Calculated properties

D022 Al3V ([100]–[001] shear strain: +6.75%) was studied in DFT-PBEsol, where its lowest optical phonon frequency at Γ (imaginary shown as negative) equals 214.2 cm^-1.

the cesium rubidium gold iodide CsRbAuI (F-43m) was studied in DFT-HSE06, where its formation energy from the elements equals -0.95 eV per atom.

Na2CdSTe (Cm) was studied in DFT-PBEsol, where its mean electronic dielectric constant ε∞ equals 6.154 and its directionally averaged long-wavelength refractive index equals 2.481.

Within DFT-HSE06, the Mg-Sc-Os compound Mg3Sc2Os (P4/mmm) is found to have a lowest optical phonon frequency at Γ (imaginary shown as negative) of 90.46 cm^-1.

the rubidium scandium chloride RbSc2Cl7 (Cmmm) (biaxial ε∥ = -1.5%, (001) plane) was studied in DFT-PBEsol, where its volume per atom equals 25.0 A^3/atom.

the calcium manganese iron nitride Ca4MnFeN4 (Cm) was studied in SOGGA (remark: not the ground state), where its formation energy from the elements equals -0.81 eV per atom.

HHgCl3 (P-1) (P = 1.5 GPa) was studied in HSE06+D3, where its lowest optical phonon frequency at Γ (imaginary shown as negative) equals 22.26 cm^-1.

Sn3S2Se4 (P3m1) was studied in SevenNet-l3i5+D3(BJ) (machine-learned potential) (remark: without LO-TO splitting), where its highest phonon wavenumber at q = 0 (without LO–TO splitting) equals 298 cm^-1.

Within optPBE-vdW, the Ba-Cu-Sn compound BaCuSn3 (I4mm) is found to have a volume per atom of 28.0 A^3/atom.

the Ir-Mn-Al compound Ir2MnAl (P4/mmm) was studied in DFT-HSE06 (remark: without LO-TO splitting), where its highest phonon wavenumber at q = 0 (without LO–TO splitting) equals 378 cm^-1.

Sr8CoIrAu2 (I4/mmm) was studied in DFT-PBEsol, where its calculated density equals 5.675 g/cc, its mean NN distance equals 3.130 Å, its a-axis length equals 7.311 Å, its lattice parameter c equals 14.74 Å, its average distance between Ir and its 8 nearest neighbours equals 3.108 Å and its average distance between Co and its 8 nearest neighbours equals 3.135 Å.

Within DFT-PBEsol, TiV3 (Cmcm) (remark: without LO-TO splitting) is found to have a highest phonon wavenumber at q = 0 (without LO–TO splitting) of 268 cm^-1.

Within DFT-r2SCAN, the titanium tantalum antimonide TiTaSb (I4/mmm) ([001]–[110] shear strain: +3.6%) is found to have a mean NN distance of 2.815 Å, a shortest Ta–neighbor distance in the first coordination shell of 2.853 Å and a longest Ta–neighbour distance in the first coordination sphere of 3.037 Å.

the Ni-Cu compound Ni7Cu (Fm-3m) (at the lattice parameters of Ni7Ag) was studied in DFT-PBEsol, where its magnetic moment per atom equals 0.49 μB/atom.

CdHgZn2Te4 (P-4m2) was studied in PBEsol+D3, where its Debye temperature ΘD from the average sound velocity equals 143.9 K.

Within RPA@r²SCAN, the Sc-Pt-Cu-Zn compound ScPtCuZn (F-43m) is found to have a formation energy from the elements of -0.65 eV per atom.